formula; symmetry; system; theory; result
B20 RuGe; P213; +0.75% biaxial strain in the (111) plane; r²SCAN; "strain energy 1.963 meV atom⁻¹; average in-plane normal stress (+ tensile, − compressive) 2.872 GPa"
ZrS2Br2; C2/m; +1% biaxial strain in the (001) plane; r2SCAN+D3(BJ); "strain energy 1.406 meV atom⁻¹; average in-plane normal stress (+ tensile, − compressive) 0.843 GPa"
orthorhombic Al2B3N5; Imm2; -1% equibiaxial strain in (001); TM; "strain energy 2.694 meV atom⁻¹; average in-plane normal stress (+ tensile, − compressive) -5.466 GPa"
tetragonal ScAlN2; P4/mmm; -1.2% equibiaxial strain in (001); SCAN; "strain energy 4.340 meV atom⁻¹; average in-plane normal stress (+ tensile, − compressive) -6.116 GPa"
2H-tin(IV) sulfide; -; ε = +1.6% along [11-20], all other strain components zero; rev-vdW-DF2; "strain energy 1.943 meV atom⁻¹; uniaxial stress (+ tensile, − compressive) 1.837 GPa"
CdBe4S2Se3; Imm2; +3% uniaxial strain along [010], other dimensions held; PBEsol; "strain energy 6.687 meV atom⁻¹; uniaxial stress (+ tensile, − compressive) 3.945 GPa"
trigonal Si5C; P3m1; +0.8% equibiaxial strain in (0001); Tersoff (force field); "strain energy 1.523 meV atom⁻¹; average in-plane normal stress (+ tensile, − compressive) 1.845 GPa"
hexagonal lead(II) telluride; P63/mmc; under uniaxial strain of -0.8% in the [11-20] direction; GAM; "strain energy 0.318 meV atom⁻¹; uniaxial stress (+ tensile, − compressive) -0.269 GPa"
rhombohedral barium carbodiimide; R-3m; (0001)-plane biaxial strain: +1%, cell clamped out of plane; SCAN+rVV10; "strain energy 0.907 meV atom⁻¹; average in-plane normal stress (+ tensile, − compressive) 1.052 GPa"
Pd3Au; I4/mmm; -0.75% biaxial strain in the (100) plane; EAM (force field); "strain energy 0.673 meV atom⁻¹; average in-plane normal stress (+ tensile, − compressive) -0.969 GPa"
WP2; C2/m; +3% biaxial strain in the (100) plane; PET-OMat-S (machine-learned potential); "strain energy 27.23 meV atom⁻¹; average in-plane normal stress (+ tensile, − compressive) 9.424 GPa"
wurtzite cadmium(II) selenide; P63mc; under uniaxial strain of -0.75% in the [11-20] direction; r²SCAN; "strain energy 0.246 meV atom⁻¹; uniaxial stress (+ tensile, − compressive) -0.319 GPa"